amorphous multicomponent oxide with In, Ga and Zn cations in a mole ratio of 2:2:1, hydroxyl's H at interstitial H (charge -1; with two electrons trapped on metals); HSE06 on r²SCAN geometries (remark: such values missed their lab check, which had only other elements; a learned potential made the glass; some sites may ionize in a larger cell; some sites aren't minima in HSE06; some sites include a lasting rearrangement of the glass; most sites are probably less stable than at charge +1); mean magnitude of the ²H quadrupolar coupling constant C_Q over 32 sites 0.237 MHz; smallest absolute ²H quadrupole coupling constant C_Q among 32 sites 0.115 MHz; max abs(C_Q) for ²H over 32 sites 0.313 MHz; SD (1σ) of abs(C_Q) for ²H over 32 sites 0.043 MHz; size of the quadrupole coupling C_Q of ²H (mean over the 4 sites where its O is bonded to 2 In) 0.246 MHz; average absolute value of C_Q(²H) across the 4 O–H sites whose O has 2 In and 1 Ga bonded neighbors 0.250 MHz
amorphous multicomponent oxide with In, Ga and Zn cations in a mole ratio of 2:3:1, hydroxyl's H at interstitial H (charge -1; with two electrons trapped on metals); LAK on r²SCAN geometries (remark: such values missed their lab check, which had only other elements; a learned potential made the glass; some sites may ionize in a larger cell; some sites include a lasting rearrangement of the glass; most sites are probably less stable than at charge +1); mean magnitude of the ²H quadrupolar coupling constant C_Q over 8 sites 0.212 MHz; smallest absolute ²H quadrupole coupling constant C_Q among 8 sites 0.177 MHz; max abs(C_Q) for ²H over 8 sites 0.278 MHz; SD (1σ) of abs(C_Q) for ²H over 8 sites 0.031 MHz
amorphous indium zinc oxide with an atomic In:Zn ratio of 1:5, hydroxyl's H at interstitial H (charge +1); r2SCAN (remark: such values missed their lab check, which had only other elements; a learned potential made the glass; most sites include a lasting rearrangement of the glass); mean magnitude of the ²H quadrupolar coupling constant C_Q over 8 sites 0.259 MHz; smallest absolute ²H quadrupole coupling constant C_Q among 8 sites 0.143 MHz; max abs(C_Q) for ²H over 8 sites 0.301 MHz; SD (1σ) of abs(C_Q) for ²H over 8 sites 0.054 MHz
amorphous multicomponent oxide with In, Ga and Zn cations in a mole ratio of 2:1:2, H on metal at an O vacancy holding one H (charge +1); r2SCAN (remark: such values missed their lab check, which had only other elements; a learned potential made the glass; some sites include a lasting rearrangement of the glass); mean magnitude of the ²H quadrupolar coupling constant C_Q over 12 sites 0.058 MHz; smallest absolute ²H quadrupole coupling constant C_Q among 12 sites 0.038 MHz; max abs(C_Q) for ²H over 12 sites 0.088 MHz; SD (1σ) of abs(C_Q) for ²H over 12 sites 0.016 MHz
amorphous multicomponent oxide with In, Ga and Zn cations in a mole ratio of 3:1:2, hydroxyl's H at interstitial H (charge -1; with two electrons trapped on metals); HSE06 on r²SCAN geometries (remark: such values missed their lab check, which had only other elements; a learned potential made the glass; most sites may ionize in a larger cell; some sites aren't minima in HSE06; some sites include a lasting rearrangement of the glass; most sites are probably less stable than at charge +1); mean magnitude of the ²H quadrupolar coupling constant C_Q over 20 sites 0.253 MHz; smallest absolute ²H quadrupole coupling constant C_Q among 20 sites 0.143 MHz; max abs(C_Q) for ²H over 20 sites 0.297 MHz; SD (1σ) of abs(C_Q) for ²H over 20 sites 0.033 MHz; average absolute value of C_Q(²H) across the 6 O–H sites whose O has 2 In and 1 Zn bonded neighbors 0.265 MHz; average absolute value of C_Q(²H) across the 3 O–H sites whose O has 1 In and 1 Ga bonded neighbors 0.276 MHz
amorphous multicomponent oxide with In, Ga and Zn cations in a mole ratio of 10:1:1, H on metal at an O vacancy holding one H (charge +1); LAK on r²SCAN geometries (remark: such values missed their lab check, which had only other elements; a learned potential made the glass); mean magnitude of the ²H quadrupolar coupling constant C_Q over 12 sites 0.051 MHz; smallest absolute ²H quadrupole coupling constant C_Q among 12 sites 0.025 MHz; max abs(C_Q) for ²H over 12 sites 0.066 MHz; SD (1σ) of abs(C_Q) for ²H over 12 sites 0.015 MHz
amorphous multicomponent oxide with In, Ga and Zn cations in a mole ratio of 3:2:1, hydroxyl's H at interstitial H (charge +1); r2SCAN (remark: such values missed their lab check, which had only other elements; a learned potential made the glass; some sites include a lasting rearrangement of the glass); mean magnitude of the ²H quadrupolar coupling constant C_Q over 8 sites 0.240 MHz; smallest absolute ²H quadrupole coupling constant C_Q among 8 sites 0.152 MHz; max abs(C_Q) for ²H over 8 sites 0.283 MHz; SD (1σ) of abs(C_Q) for ²H over 8 sites 0.039 MHz
amorphous multicomponent oxide with In, Ga and Zn cations in a mole ratio of 1:1:4, H on metal at an O vacancy holding two H (charge 0); LAK on r²SCAN geometries (remark: such values missed their lab check, which had only other elements; a learned potential made the glass; some sites include a lasting rearrangement of the glass); mean magnitude of the ²H quadrupolar coupling constant C_Q over 8 sites 0.062 MHz; smallest absolute ²H quadrupole coupling constant C_Q among 8 sites 0.045 MHz; max abs(C_Q) for ²H over 8 sites 0.092 MHz; SD (1σ) of abs(C_Q) for ²H over 8 sites 0.015 MHz
amorphous gallium zinc oxide with an atomic Ga:Zn ratio of 2:1, H on metal at an O vacancy holding one H (charge -1; with two electrons trapped on metals); r2SCAN (remark: such values missed their lab check, which had only other elements; a learned potential made the glass; some sites include a lasting rearrangement of the glass; most sites are probably less stable than at charge +1); mean magnitude of the ²H quadrupolar coupling constant C_Q over 6 sites 0.068 MHz; smallest absolute ²H quadrupole coupling constant C_Q among 6 sites 0.049 MHz; max abs(C_Q) for ²H over 6 sites 0.091 MHz; SD (1σ) of abs(C_Q) for ²H over 6 sites 0.016 MHz
amorphous InGaZnO4 (cooled at 270 K/ps), H on metal at an O vacancy holding two H (charge 0); LAK on r²SCAN geometries (remark: such values missed their lab check, which had only other elements; a learned potential made the glass; some sites include a lasting rearrangement of the glass); mean magnitude of the ²H quadrupolar coupling constant C_Q over 16 sites 0.072 MHz; smallest absolute ²H quadrupole coupling constant C_Q among 16 sites 0.038 MHz; max abs(C_Q) for ²H over 16 sites 0.105 MHz; SD (1σ) of abs(C_Q) for ²H over 16 sites 0.016 MHz; size of the quadrupole coupling C_Q of ²H (mean over the 4 sites where it's bonded to 1 Ga and 1 Zn) 0.075 MHz; size of the quadrupole coupling C_Q of ²H (mean over the 3 sites where it's bonded to 1 In and 1 Ga) 0.078 MHz
amorphous gallium zinc oxide with an atomic Ga:Zn ratio of 5:1, H on metal at an O vacancy holding one H (charge +1); LAK on r²SCAN geometries (remark: such values missed their lab check, which had only other elements; a learned potential made the glass; some sites include a lasting rearrangement of the glass); mean magnitude of the ²H quadrupolar coupling constant C_Q over 6 sites 0.083 MHz; smallest absolute ²H quadrupole coupling constant C_Q among 6 sites 0.063 MHz; max abs(C_Q) for ²H over 6 sites 0.110 MHz; SD (1σ) of abs(C_Q) for ²H over 6 sites 0.016 MHz
amorphous indium gallium oxide with an atomic In:Ga ratio of 2:1, H on metal at interstitial H (charge -1); LAK on r²SCAN geometries (remark: such values missed their lab check, which had only other elements; a learned potential made the glass; some sites include a lasting rearrangement of the glass; most sites probably have a lower form); mean magnitude of the ²H quadrupolar coupling constant C_Q over 8 sites 0.056 MHz; smallest absolute ²H quadrupole coupling constant C_Q among 8 sites 0.036 MHz; max abs(C_Q) for ²H over 8 sites 0.083 MHz; SD (1σ) of abs(C_Q) for ²H over 8 sites 0.017 MHz
amorphous In-Ga-Zn oxide (In:Ga:Zn = 1:3:6), hydroxyl's H at interstitial H (charge +1); LAK on r²SCAN geometries (remark: such values missed their lab check, which had only other elements; a learned potential made the glass; some sites aren't minima in HSE06; some sites include a lasting rearrangement of the glass); size of the quadrupole coupling C_Q of ²H (mean over the 3 sites where its O is bonded to 3 Zn) 0.192 MHz
amorphous multicomponent oxide with In, Ga and Zn cations in a mole ratio of 1:3:2, hydroxyl's H at interstitial H (charge -1; with two electrons trapped on metals); HSE06 on r²SCAN geometries (remark: such values missed their lab check, which had only other elements; a learned potential made the glass; some sites may ionize in a larger cell; some sites include a lasting rearrangement of the glass; most sites are probably less stable than at charge +1); mean magnitude of the ²H quadrupolar coupling constant C_Q over 21 sites 0.238 MHz; smallest absolute ²H quadrupole coupling constant C_Q among 21 sites 0.105 MHz; max abs(C_Q) for ²H over 21 sites 0.303 MHz; SD (1σ) of abs(C_Q) for ²H over 21 sites 0.052 MHz; average absolute value of C_Q(²H) across the 7 O–H sites whose O has 1 Ga and 1 Zn bonded neighbors 0.268 MHz; size of the quadrupole coupling C_Q of ²H (mean over the 3 sites where its O is bonded to 1 In, 1 Ga and 1 Zn) 0.194 MHz
amorphous multicomponent oxide with In, Ga and Zn cations in a mole ratio of 2:1:1, H on metal at an O vacancy holding two H (charge 0); r2SCAN (remark: such values missed their lab check, which had only other elements; a learned potential made the glass; some sites include a lasting rearrangement of the glass); mean magnitude of the ²H quadrupolar coupling constant C_Q over 12 sites 0.059 MHz; smallest absolute ²H quadrupole coupling constant C_Q among 12 sites 0.026 MHz; max abs(C_Q) for ²H over 12 sites 0.089 MHz; SD (1σ) of abs(C_Q) for ²H over 12 sites 0.022 MHz
amorphous indium gallium oxide with an atomic In:Ga ratio of 1:5, hydroxyl's H at interstitial H (charge +1); LAK on r²SCAN geometries (remark: such values missed their lab check, which had only other elements; a learned potential made the glass; some sites include a lasting rearrangement of the glass); mean magnitude of the ²H quadrupolar coupling constant C_Q over 8 sites 0.242 MHz; smallest absolute ²H quadrupole coupling constant C_Q among 8 sites 0.195 MHz; max abs(C_Q) for ²H over 8 sites 0.291 MHz; SD (1σ) of abs(C_Q) for ²H over 8 sites 0.034 MHz; size of the quadrupole coupling C_Q of ²H (mean over the 4 sites where its O is bonded to 2 Ga) 0.239 MHz; average absolute value of C_Q(²H) across the 3 O–H sites whose O has 1 In and 1 Ga bonded neighbors 0.240 MHz
amorphous multicomponent oxide with In, Ga and Zn cations in a mole ratio of 5:1:6, H on metal at an O vacancy holding two H (charge +2); r2SCAN (remark: such values missed their lab check, which had only other elements; a learned potential made the glass; some sites include a lasting rearrangement of the glass); mean magnitude of the ²H quadrupolar coupling constant C_Q over 4 sites 0.066 MHz; smallest absolute ²H quadrupole coupling constant C_Q among 4 sites 0.052 MHz; max abs(C_Q) for ²H over 4 sites 0.085 MHz; SD (1σ) of abs(C_Q) for ²H over 4 sites 0.015 MHz
amorphous multicomponent oxide with In, Ga and Zn cations in a mole ratio of 4:2:3, hydroxyl's H at interstitial H (charge +1); HSE06 on r²SCAN geometries (remark: such values missed their lab check, which had only other elements; a learned potential made the glass; some sites aren't minima in HSE06; some sites include a lasting rearrangement of the glass); average absolute value of C_Q(²H) across the 6 O–H sites whose O has 1 In and 2 Zn bonded neighbors 0.251 MHz
amorphous-phase In2O3, H on metal at an O vacancy holding two H (charge 0); HSE06 on r²SCAN geometries (remark: such values missed their lab check, which had only other elements; a learned potential made the glass; some sites aren't minima in HSE06; some sites include a lasting rearrangement of the glass); mean magnitude of the ²H quadrupolar coupling constant C_Q over 8 sites 0.054 MHz; smallest absolute ²H quadrupole coupling constant C_Q among 8 sites 0.046 MHz; max abs(C_Q) for ²H over 8 sites 0.070 MHz; SD (1σ) of abs(C_Q) for ²H over 8 sites 0.008 MHz
amorphous indium gallium oxide with an atomic In:Ga ratio of 1:2, H on metal at an O vacancy holding one H (charge -1; with two electrons trapped on metals); HSE06 on r²SCAN geometries (remark: such values missed their lab check, which had only other elements; a learned potential made the glass; some sites may ionize in a larger cell; most sites are probably less stable than at charge +1); mean magnitude of the ²H quadrupolar coupling constant C_Q over 5 sites 0.071 MHz; smallest absolute ²H quadrupole coupling constant C_Q among 5 sites 0.045 MHz; max abs(C_Q) for ²H over 5 sites 0.086 MHz; SD (1σ) of abs(C_Q) for ²H over 5 sites 0.020 MHz
amorphous indium zinc oxide with an atomic In:Zn ratio of 2:1, hydroxyl's H at interstitial H (charge +1); LAK on r²SCAN geometries (remark: such values missed their lab check, which had only other elements; a learned potential made the glass; some sites include a lasting rearrangement of the glass); mean magnitude of the ²H quadrupolar coupling constant C_Q over 8 sites 0.229 MHz; smallest absolute ²H quadrupole coupling constant C_Q among 8 sites 0.162 MHz; max abs(C_Q) for ²H over 8 sites 0.259 MHz; SD (1σ) of abs(C_Q) for ²H over 8 sites 0.033 MHz
amorphous indium gallium oxide with an atomic In:Ga ratio of 3:1, H on metal at an O vacancy holding one H (charge +1); LAK on r²SCAN geometries (remark: such values missed their lab check, which had only other elements; a learned potential made the glass; some sites include a lasting rearrangement of the glass); mean magnitude of the ²H quadrupolar coupling constant C_Q over 12 sites 0.055 MHz; smallest absolute ²H quadrupole coupling constant C_Q among 12 sites 0.027 MHz; max abs(C_Q) for ²H over 12 sites 0.076 MHz; SD (1σ) of abs(C_Q) for ²H over 12 sites 0.019 MHz; size of the quadrupole coupling C_Q of ²H (mean over the 3 sites where it's bonded to 3 In) 0.031 MHz; size of the quadrupole coupling C_Q of ²H (mean over the 5 sites where it's bonded to 1 In and 1 Ga) 0.065 MHz
amorphous indium gallium oxide with an atomic In:Ga ratio of 1:1, hydroxyl's H at interstitial H (charge +1); r2SCAN (remark: such values missed their lab check, which had only other elements; a learned potential made the glass; some sites include a lasting rearrangement of the glass); size of the quadrupole coupling C_Q of ²H (mean over the 3 sites where its O is bonded to 3 In) 0.252 MHz; average absolute value of C_Q(²H) across the 4 O–H sites whose O has 1 In and 1 Ga bonded neighbors 0.185 MHz
amorphous multicomponent oxide with In, Ga and Zn cations in a mole ratio of 1:1:2, H on metal at interstitial H (charge -1); r2SCAN (remark: such values missed their lab check, which had only other elements; a learned potential made the glass; some sites include a lasting rearrangement of the glass; most sites probably have a lower form); size of the quadrupole coupling C_Q of ²H (mean over the 4 sites where it's bonded to 2 Zn) 0.046 MHz